r²SCAN on HSE06 geometries gives a vacancy–vacancy defect pair ($\mathrm{V_{O}}$–$\mathrm{V_{Ti}}$) in tetragonal SrTiO$_3$ (I4/mcm) (charge -1, spin 1/2, on the O site with 4 Sr and 2 Ti at a mean 2.49 Å, about C1 symmetry, nucleus: Sr with 11 O at 2.51 to 2.84 Å, 2.51 Å from the atom with the most spin) (remark: this charge is never the stable one; some of the distortion may be the host's own) a ⁸⁷Sr quadrupole coupling e²Qq/h of -37.0 MHz and a N↑ − N↓ in the atom's Voronoi cell of -0.004 electrons.